| Formula | Symmetry | Functional | Density of states within about 0.2 eV of the Fermi energy [states/eV per atom] | Average electron speed at the Fermi level [10⁵ m/s] |
|---|---|---|---|---|
| tetragonal Hf₃Ti | #123 | HSE06 hybrid DFT | 1.222 | 3.162 |